Computed values

Crystal & Space group & System & Method & E$_{vac}$ − E$_{VBM}$ [eV] \\
\hline
(010) SnSi$_2$Ge$_3$ surface & No. 44 & film thickness: 18.2 Å, termination: H & PBE & 4.15 \\